When Ti5TaRu6 in No. 71 is calculated with r2SCAN+SOC, the N(E) within ~0.4 eV of EF is 0.381 states/eV per atom.